Computed values

BaPbZr2O6 in No. 123, -3% uniaxial strain parallel to [110] | LDA | lattice constant a 4.106 Å | lattice constant c 8.310 Å | density 7.392 g/cm³ | mean distance to the nearest neighbour 2.215 Å | shortest distance from Zr to its first shell of neighbours 2.053 Å | longest distance from Zr to its first shell of neighbours 2.099 Å
ordered CdS0.5Se0.5, 2D sheet | PBE0@PBE (remark: doubtful) | electron affinity 4.16 eV
LuAP (LuAlO3) in No. 167 | PBE+D3(BJ) | volume 10.1 Å³/atom
SnSi5C4Ge2 in No. 156 | GFN1-xTB (tight binding) | lowest optical phonon at the zone centre (negative if imaginary) 38.71 cm⁻¹